With r2SCAN+D3(BJ), we obtain for magnesium niobate (No. 12) (remark: doubtful: it includes the strain energy of another functional's geometry) an energy relative to the Pbcn phase of 81.89 meV atom⁻¹.